Within r²SCAN+rVV10, Mo(NtBu)2(NMe2)2 adsorbed on α-cristobalite SiO2(101) with 4.9 single silanols per nm² (coverage 0.61 per nm², intact) is found to have a shortest hydrogen bond (O-H···N, from the surface's H to the acceptor) of 1.75 Å, a largest change in Mo-N bond length on adsorption of 0.021 Å and a largest change in C-N bond length on adsorption of 0.019 Å.